Computed values

1. Cs2NaRhF6 [Fm-3m]: PBEsol, Reuss's bound at 300 K Reuss lower bound on the bulk modulus at T = 300 K from GGA-PBEsol 34.6 GPa
2. CsTiF5 [P4/mmm]: PBEsol ΔHf -3.33 eV/atom
3. beta-Y2Si2O7 [C2/m]: r2SCAN mass per unit volume 4.01 g/cm³, energy above the convex hull of competing phases -23 meV/atom, cohesion energy 6.91 eV/atom [expt.: density 4.02 g/cm³ (β, theoretical (X-ray) density)]
4. TaNb2N5 [Cmc21]: r2SCAN computed VBM–CBM gap 1.27 eV
5. Ca5Au2Te2 [R-3m]: r2SCAN+rVV10 mass per unit volume 4.98 g/cm³, energy above the convex hull of competing phases 141 meV/atom, cohesion energy 3.74 eV/atom, N(EF) 0.41 per eV per atom
6. Pt2TiGa [P63/mmc]: r2SCAN+rVV10 mass per unit volume 13.30 g/cm³, energy above the convex hull of competing phases -4 meV/atom, cohesion energy 5.94 eV/atom, N(EF) 0.46 per eV per atom
7. InSBr [R3m]: r2SCAN me* 0.50 m_0
8. CaPa2N4 [P2/m]: HSE06 computed minimum direct energy gap 3.01 eV, computed band-gap energy (incl. SOC) 2.28 eV
9. Tl2Ag2SiS4 [Ibam]: r2SCAN pressure coefficient of the mean refractive index 43.98 10⁻³ per GPa, stress-optical constant C_max 81.61 per TPa, maximum acousto-optic figure of merit M2 for longitudinal waves 100.37 10⁻¹⁵ s³/kg, max. Brillouin FOM (n⁷p²/ρv) 1941.9 10⁻⁹ m² s/kg
10. Bi2HgSe2Cl4 [C2/m]: r2SCAN, of the electrons alone, at long wavelengths index of refraction 2.500, refractive index anisotropy (Δn) 0.454
11. Pb2SiS4 [Ibam]: r2SCAN ΔHf -0.65 eV/atom
12. CaRu2Ge2 [I4/mmm]: r2SCAN hyperbolic window width ΔE 0.00 eV, C* value in CIELAB colour space 4, L* 72, color coordinate a* 1, b* value 4, minimum plasma energy over polarizations 2.21 eV
13. WO2F2 [Cc]: r2SCAN+rVV10 ΔHf -2.60 eV/atom
14. Na3AlF6 [P21/c]: r2SCAN, of the electrons alone, at long wavelengths index of refraction 1.356, refractive index anisotropy (Δn) 0.002 [expt.: refractive index 1.338, size of the birefringence 0.001 (cryolite, single crystal, at 589 nm)]
15. HgZn2S3 [Imm2]: r2SCAN+rVV10 ΔHf -0.71 eV/atom
16. LiAgBr2 [P4/mmm]: r2SCAN ΔHf -1.08 eV/atom